Ag2BaS2 (P-3m1); r²SCAN+rVV10; share of S p in the valence edge 68 %; share of Ag d in the valence edge 27 %